Crystal & Symmetry & Case & Functional & Remark & Result \\
\hline
CGeSi6 & Amm2, no. 38 & - & DFT-PBEsol & - & average volume per atom 17.5 Å3/atom \\
AuAlS2 & C2/c, no. 15 & - & DFT-PBEsol & - & mh* (harmonic average over directions) 0.409 m_e; G_Hill 37.70 GPa; Young's modulus (Voigt–Reuss–Hill average) 98.32 GPa; VRH Poisson's ratio 0.304; longitudinal sound velocity vl (polycrystalline) 4.559 km/s \\
BeZn3S4 & P3m1 & - & MGGAC & - & mh* (harmonic average over directions) 0.586 m_e \\
K2SCl4 & I4/mmm, no. 139 & - & DFT-PBEsol & - & average volume per atom 28.7 Å3/atom \\
HfPt2Au & I4/mmm, no. 139 & - & r2SCAN-L & - & average volume per atom 16.9 Å3/atom \\
VMoN2 & P-3m1 & - & MACE-MPA-0 (machine-learned potential) & - & average volume per atom 9.5 Å3/atom \\
PdAg & C2/m, no. 12 & - & DFT (r2SCAN) & - & average DOS within approximately ±0.2 eV of the Fermi level 0.448 states/eV per atom; average electron speed at the Fermi level 5.275 10⁵ m/s \\
Sr2BiNbO6 & R-3, no. 148 & - & DFT-PBEsol & - & elastic Debye temperature θD 328.1 K \\
TiTaNbRu3 & P4mm, no. 99 & - & MACE-MPA-0 (machine-learned potential) & - & average volume per atom 15.6 Å3/atom \\
Nb2CrMn & Fm-3m, no. 225 & -2% uniaxial strain along [001] & SCAN+rVV10 & - & average DOS within approximately ±0.2 eV of the Fermi level 0.813 states/eV per atom; average electron speed at the Fermi level 4.176 10⁵ m/s; E(ε) − E(0) 6.881 meV/atom; applied uniaxial stress (σ > 0 for tension) -7.857 GPa \\
In4N2PAs & Pmm2, no. 25 & - & DFT-PBEsol & without LO-TO splitting & highest phonon wavenumber at q = 0 (without LO–TO splitting) 471 cm⁻¹ \\
Sr4SSe3 & Cmmm & on the lattice of Ba4SSe3 & hybrid DFT (HSE06) & - & calculated Eg (direct) 3.212 eV \\